DFT results

Compound & Space group & Theory & Remark & Electron effective mass [electron masses] \\
\hline
tetragonal calcium magnesium germanide (CaMgGe) & P4/nmm, tetragonal & r2SCAN meta-GGA & doubtful & 0.27 \\
orthorhombic Rb$_{3}$TaSe$_{2}$Po$_{2}$ & Fmm2, orthorhombic & WC & - & 0.90 \\